(110) Hf₂MnRh surface (P4/mmm), 4.5 Å thin film / DFT-r2SCAN (remark: doubtful) / surface energy per unit area: 1.88 J m-2
(100) ZrNi₂Cu surface (I4/mmm), 7.6 Å thin film / EAM (force field) / surface energy per unit area: 2.17 J m-2
Nb4InC2Se (P-6m2), (11-20) surface, 4.8 Å film / DFT-PBEsol / surface energy per unit area: 2.18 J m-2
SrHN (Cmcm), (001) surface, 13.6 Å film / optB88-vdW (remark: doubtful: it includes the strain energy of another functional's geometry) / surface energy per unit area: 0.47 J m-2
(001) Fe₆Pt₅Ni surface (Immm), 5.6 Å thin film / DFT-PBEsol / surface energy per unit area: 2.45 J m-2
(010) MoNiB₂ surface (P2₁/m), 4.5 Å thin film / DFT (LDA) (remark: doubtful: it includes the strain energy of another functional's geometry) / surface energy per unit area: 3.81 J m-2
(112̄0) MgZnGa surface (P6̄m2), 13.0 Å thin film / PET-OMat-S (machine-learned potential) / surface energy per unit area: 0.67 J m-2
(112̄0) Ni₃InBi surface (P6̄m2), 6.4 Å thin film / DFT-r2SCAN / surface energy per unit area: 0.93 J m-2
(100) ThRuSi₃ surface (I4mm), 4.2 Å thin film / DFT-HSE06 (remark: doubtful: it includes the strain energy of another functional's geometry) / surface energy per unit area: 1.66 J m-2
(110) Mg₂LaPd surface (Cmcm), 11.9 Å thin film / optB88-vdW (remark: doubtful: it includes the strain energy of another functional's geometry) / surface energy per unit area: 1.06 J m-2
GaBP2 (P3m1), (11-20) surface, 3.5 Å film / PET-OMat-S+D3(BJ) (machine-learned potential) / surface energy per unit area: 0.70 J m-2
Sr2Cu3O5 (Cmmm), (100) surface, 7.8 Å film / MACE-MPA-0 (machine-learned potential) / surface energy per unit area: 0.75 J m-2
(112̄0) TaCrB₄ surface (P6/mmm), 4.6 Å thin film / SevenNet-0 (machine-learned potential) / surface energy per unit area: 2.06 J m-2
(110) Ru₂CoNi₂Al₅ surface (P4mm), 4.2 Å thin film / HSEsol (remark: doubtful: it includes the strain energy of another functional's geometry) / surface energy per unit area: 2.53 J m-2
(110) La₃Zn₂Al surface (P4/mmm), 10.4 Å thin film / DFT-r2SCAN / surface energy per unit area: 0.81 J m-2
(110) PdHg surface (P2₁3), 11.0 Å thin film / BLYP (remark: doubtful: it includes the strain energy of another functional's geometry) / surface energy per unit area: 0.57 J m-2
CdZn4S2Te3 (Cm), (010) surface, 8.3 Å film / DFT-HSE06 / surface energy per unit area: 0.27 J m-2
(101̄0) Rb₂NaIrBr₆ surface (P3̄m1), 6.4 Å thin film / PET-OMAD-S+D3(BJ) (machine-learned potential) / surface energy per unit area: 0.23 J m-2
(100) Hf₄ZrC₂N₃ surface (C2/m), 9.3 Å thin film / TM (remark: doubtful: it includes the strain energy of another functional's geometry) / surface energy per unit area: 3.25 J m-2
(100) Rb₂MgCl₂I₂ surface (I4/mmm), 7.6 Å thin film / DFT-PBEsol / surface energy per unit area: 0.21 J m-2
(010) Zr₆FeCo₅ surface (Cmmm), 6.7 Å thin film / DFT-HSE06 (remark: doubtful: it includes the strain energy of another functional's geometry) / surface energy per unit area: 2.12 J m-2
(010) CuInSTe surface (Cc), 12.4 Å thin film / WC (remark: doubtful: it includes the strain energy of another functional's geometry) / surface energy per unit area: 0.41 J m-2
(010) Cu₂GeS₂Se surface (Imm2), 5.6 Å thin film / r²SCAN+D3(BJ) (remark: doubtful: it includes the strain energy of another functional's geometry) / surface energy per unit area: 0.60 J m-2
(110) IrIn₃ surface (Pnma), 13.9 Å thin film / vdW-DF-C09 (remark: doubtful: it includes the strain energy of another functional's geometry) / surface energy per unit area: 1.15 J m-2